Nb3Sb2Te5 (I-43m) | r²SCAN | volume 24.2 Å³/atom
Mn7F16 (#148) | r2SCAN+U | isochoric specific heat at 298 K 0.721 J/(g K)
La2OS2 (#62), absolute temperature 300 K | r²SCAN | median speed (heat carriers along the worst direction) 1.5 km/s | median lifetime (heat carriers along the worst direction) 24 ps
lanthanum(III) tungstate (#15), absolute temperature 300 K | r²SCAN | median free path (heat carriers) 18 nm | median speed (heat carriers) 1.9 km/s | median lifetime (heat carriers) 8.6 ps
Mg2TaN3 (#15) | r²SCAN | cohesive energy with spin-orbit coupling 5.54 eV/atom
Ba6As3O (#36) | r2SCAN+rVV10 | rms displacement at 298 K (Ba, a) 0.140 Å | rms displacement at 298 K (Ba, b) 0.136 Å | rms displacement at 298 K (Ba, c) 0.129 Å | rms displacement at 298 K (As, a) 0.142 Å | rms displacement at 298 K (As, b) 0.136 Å | rms displacement at 298 K (As, c) 0.133 Å
Sr2CaWO6 (#225), electron transport | r2SCAN + spin-orbit coupling | Seebeck coefficient at 300 K (doping 1e+18 per cm³) -656 μV/K | Seebeck coefficient at 300 K (doping 1e+19 per cm³) -459 μV/K | Seebeck coefficient at 300 K (doping 1e+20 per cm³) -266 μV/K | Seebeck coefficient at 300 K (doping 1e+21 per cm³) -102 μV/K
BaSrOTe (#129), electron transport | r2SCAN + spin-orbit coupling | highest power factor over relaxation time (300 K) 3.3 ×10¹⁰ W/(m K² s) | highest power factor over relaxation time (600 K) 9.0 ×10¹⁰ W/(m K² s) | highest power factor over relaxation time (900 K) 15 ×10¹⁰ W/(m K² s)
CaMn2SnO6 (R3), at 300 K | r2SCAN+U | lattice thermal conductivity (a) 8.2 W/(m K) | lattice thermal conductivity (b) 8.2 W/(m K) | lattice thermal conductivity (c) 5.9 W/(m K)
TaCoSi (#62) | HSE06 + spin-orbit coupling | undoped conductivity over relaxation time (c, 300 K) 53 ×10¹⁸ per Ω m s | undoped conductivity over relaxation time (c, 600 K) 57 ×10¹⁸ per Ω m s | undoped conductivity over relaxation time (c, 900 K) 60 ×10¹⁸ per Ω m s
MgGaRhO4 (#91), absolute temperature 300 K | r²SCAN | median free path (heat carriers) 220 nm | median speed (heat carriers) 3.9 km/s | median lifetime (heat carriers) 47 ps
Yb2FeS4 (Fd-3m), at 300 K | r²SCAN (remark: metallic, and in good metals electrons carry most of the heat; the lattice part leaves out scattering by electrons, so may be too high) | lattice thermal conductivity 6.9 W/(m K) | isotopically pure lattice thermal conductivity 7.0 W/(m K) | lattice thermal conductivity in 100 nm grains 3.0 W/(m K) | lattice thermal diffusivity 4.1 mm²/s | isochoric heat capacity 1.69 MJ/(m³ K) | heat capacity weighted anharmonic linewidth percent of frequency 1.2
pyroxene-type iron metagermanate | r2SCAN+U and HSE06 | highest polar longitudinal frequency 863 cm-1
cadmium diarsenide (#98) | HSE06 + spin-orbit coupling | undoped Seebeck coefficient (600 K) -403 μV/K | undoped Seebeck coefficient (900 K) -301 μV/K
K3AuSn4 (#59) | r²SCAN | strongest infrared line 87 cm-1 | strongest infrared line's intensity 137 km/mol | total infrared intensity 464 km/mol | highest polar longitudinal frequency 182 cm-1
Rb2CuFe(CN)6 (#139) | r2SCAN and HSE06 (remark: has imaginary modes) | electronic permittivity 2.77 | refractive index 1.66 | birefringence 0.049 | reflectance below the gap 0.062 | electronic polarisability 24.2 Å³ per formula unit | highest polar longitudinal frequency 2171 cm-1
In2GeSe4 (C2/m) | r2SCAN+rVV10 | nearest neighbours (In–Se) 2.70 Å | nearest neighbours (Ge–Se) 2.79 Å
SiCl3 (C2/m) | r2SCAN+rVV10 | formation energy -1.38 eV/atom
cadmium oxide (#194), absolute temperature 300 K | r²SCAN | lattice thermal conductivity within one 100 nm grain (a) 6.1 W/(m K) | lattice thermal conductivity within one 100 nm grain (b) 6.1 W/(m K) | lattice thermal conductivity within one 100 nm grain (c) 13 W/(m K)
BaSrSn (#62) | r²SCAN | electronic permittivity 15.8 | ionic permittivity 11.0 | refractive index 3.98 | birefringence 0.092 | reflectance below the gap 0.358 | electronic polarisability 24.5 Å³ per formula unit
MgAs2O4 (P42/mbc), at 600 K | r²SCAN | cubic forces at classical thermal displacements percent of harmonic 22 | four phonon percent of heat carrying phonons scattering 18 | tunnelling percent of conductivity 17
Sr3Al2N4 (#52) | r²SCAN | thermal expansion at 300 K (a) 6.9 ppm/K | thermal expansion at 300 K (b) 6.6 ppm/K | thermal expansion at 300 K (c) 13.9 ppm/K
Ni3InN (Pm-3m), holes | r2SCAN + spin-orbit coupling (remark: The undoped crystal's own electrons and holes change the coefficient by 10 μV/K or more up to 10²¹ per cm³ at 300 K, up to 10²¹ at 600 K and up to 10²¹ at 900 K, and the second set's often at heavier doping and lower temperature too. Those values hang on the overlap, and on giving electrons and holes the same relaxation time. r2SCAN can close a real gap. HSE06 gives these bands no gap) | Seebeck coefficient at 300 K (doping 1e+18 per cm³) 8 μV/K | Seebeck coefficient at 300 K (doping 1e+19 per cm³) 8 μV/K | Seebeck coefficient at 300 K (doping 1e+20 per cm³) 9 μV/K | Seebeck coefficient at 300 K (doping 1e+21 per cm³) 9 μV/K
In5As3S3 (#25) | r2SCAN and r2SCAN+rVV10 | highest polar longitudinal frequency 378 cm-1